Computed values

Ni4Se [P-421c]
functional: SevenNet-0 (machine-learned potential)
V/N: 12 Å^3/atom

C4H4FN3O [P21/c], at 6 GPa
functional: SCAN
remark: doubtful
electron band mass: 2.88 m0

Al6P4SbAs [C222]
functional: PBEsol+D3(BJ)
remark: doubtful: it includes the strain energy of another functional's geometry
E_form: -0.4 eV/atom

Nb-W-Mo compound Nb3W4Mo [P4/mmm]
functional: TPSS
calculated band-gap energy: 0.0 eV

gamma-InSe [R3m]
functional: TASK
calculated smallest direct gap: 1.602 eV
observed: smallest direct gap = 1.35 eV (rhombohedral)

Ba3SrSn2O6 [P-3m1]
functional: DFT-PBEsol
V/N: 20 Å^3/atom

MnPdS2 (manganese palladium sulfide) [R-3m]
functional: RPA@PBEsol
remark: doubtful: it includes the strain energy of another functional's geometry
E_form: -0.5 eV/atom

Bi2RuFeO6 (bismuth ruthenium iron oxide) [P4/mmm], at 10 gigapascals
functional: DFT-PBEsol
V/N: 11 Å^3/atom

In2BiSe (indium bismuth selenide) [Fd-3m]
functional: rev-vdW-DF2
calculated band-gap energy: 0.0 eV

SiH3BrClF [Pnma]
functional: r²SCAN+D3(BJ)
remark: without LO-TO splitting
highest phonon wavenumber at q = 0 (without LO–TO splitting): 2305 1/cm

SrPtSi3 [I4mm]
functional: LAK
density of electronic states g(E) within roughly 0.2 eV on either side of the Fermi level: 0.283 states/eV per atom

GdBi2O4Cl [P4/mmm]
functional: DFT (r2SCAN)
min. optical phonon freq. at Γ (imag. as negative): 56.51 1/cm

VBr2Cl [Ama2]
functional: PBEsol+DMFT
largest persistent d-electron local moment in the paramagnet: 1.960 μ_B
largest equal-time local magnetic moment of any d shell: 2.287 μ_B

Ir-Fe-Co compound Ir12FeCo2 [I4/m]
functional: PET-OMat-S (machine-learned potential)
E_form: 0.0 eV/atom

β-KrF2, at 2 gigapascals
functional: r²SCAN+D3(BJ)
electron band mass: 0.92 m0

Ca2Pd3As (calcium palladium arsenide) [R-3m]
functional: MS2
calculated band-gap energy: 0.0 eV

In2AlPAs2 [P-3m1]
functional: BEEF-vdW
calculated band-gap energy: 0.0 eV

La2Ni2SnSiAs2 [P4mm], +1% biaxial strain in the (001) plane, other dimensions held
functional: DFT (LDA)
density of electronic states g(E) within roughly 0.2 eV on either side of the Fermi level: 0.624 states/eV per atom

Hf-Co compound Hf5Co [Cmmm]
functional: hybrid DFT (HSE06)
calculated band-gap energy: 0.0 eV

LiAlC4N4 [P-43m]
functional: WC
electron band mass: 2.32 m0

PbCd4S5 (lead cadmium sulfide) [I4/mmm]
functional: r²SCAN+rVV10
density of electronic states g(E) within roughly 0.2 eV on either side of the Fermi level: 0.054 states/eV per atom

RhSn2 [Fm-3m]
functional: HSE12s
remark: without LO-TO splitting
highest phonon wavenumber at q = 0 (without LO–TO splitting): 166 1/cm

TiW4 [Fmmm]
functional: MACE-MPA-0 (machine-learned potential)
compression modulus: 270 GPa

Ti3AlC [Pm-3m]
functional: DFT (LDA)
E_form: -0.6 eV/atom